## bimolecular gas-phase exchange SiHCl(CH3)2 + BH3 → SiH2ClCH3 + BH2CH3
CCSD(T)//ωB97X-D3(BJ) results
remark: not checked against measurements
enthalpy barrier at 298 K with respect to the free reactants on the singlet potential energy surface: 59.8 kJ/mol

## TiAlN2 (I41/amd), B in an interstitial position, most stable site, B next to 3 N and 1 Al, B taken from α-rhombohedral B
PBEsol on rescaled r²SCAN geometries results
remark: not checked against measurements
dissolution energy neglecting zero-point vibrations: 5.16 eV